## clean ruthenium (0001) surface, RuO4 adsorbed on a full inhibitor layer of butanoic acid (bound by nPrCOOH → C4H7O2* + ½ H2; 6.3 per nm²), less one molecule per cell,, supercell area of 1.57 nm²
optB88-vdW//r2SCAN+rVV10 results
remark: not checked against measurements; it binds more strongly between the inhibitors; the adsorbed precursor is ionized, so this holds only at about one per cell
energy of molecular adsorption, with negative values meaning bound: -0.98 eV

## bare TiN(100), MoCl5 adsorbed on a full inhibitor layer of butanoic acid (bound by nPrCOOH → C4H7O2* + ½ H2; 5.6 per nm²), 1.78 nm² cell
rev-vdW-DF2//r2SCAN+rVV10 results
remark: not checked against measurements; the adsorbed precursor is ionized, so this holds only at about one per cell
energy of molecular adsorption, with negative values meaning bound: -1.33 eV

## clean tungsten (110) surface, tetrakis(dimethylamido)hafnium adsorbed on a full inhibitor layer of benzenethiol (bound by PhSH → C6H5S* + ½ H2; 2.0 per nm²), supercell area of 1.48 nm²
rev-vdW-DF2//r2SCAN+rVV10 results
remark: not checked against measurements
energy of molecular adsorption, with negative values meaning bound: -0.73 eV

## hydroxyl-covered (-111) face of monoclinic-phase HfO2 with 2.3 singly coordinated and 2.3 bridging OH species per nm², bis(ethylcyclopentadienyl)ruthenium adsorbed on a full inhibitor layer of aniline (bound by aniline + OH* → C6H6N* + H2O; 4.6 per nm²), supercell area of 1.31 nm²
rev-vdW-DF2//r2SCAN+rVV10 results
remark: not checked against measurements
energy of molecular adsorption, with negative values meaning bound: -0.55 eV